compound; lab value; functional; remark; Schottky barrier to the conduction band [eV]; Schottky barrier to the valence band [eV]
fcc Pd(111)/hexagonal WSe2(0001); Pd on WSe2: Schottky barrier for electrons = 0.82 eV (extracted with tunnelling model assuming 1.3 eV gap, ambipolar transistor current ratio), Schottky barrier for holes = 0.48 eV (single crystal, 6 nm thick flake, extracted assuming 1.3 eV gap, ambipolar FET transfer characteristics); r²SCAN+rVV10 with HSE06 band edges; this method failed a lab check: a barrier's change between two metals on one substrate; 0.86; 0.56
TiSb2/GaN(000-1) stack; -; r²SCAN with HSE06 band edges; this method failed its lab check; 0.49; 2.66
tetragonal Mo5Si3(100)/orthorhombic Sr2Si(100); -; r²SCAN+rVV10 with HSE06 band edges; this method failed a lab check: a barrier's change between two metals on one substrate; 0.23; 0.56
hexagonal Cr2AlC(0001)/anti-Ruddlesden–Popper Ca4Bi2O(001); -; r²SCAN+rVV10 with HSE06 band edges; this method failed a lab check: a barrier's change between two metals on one substrate; -0.06; 0.98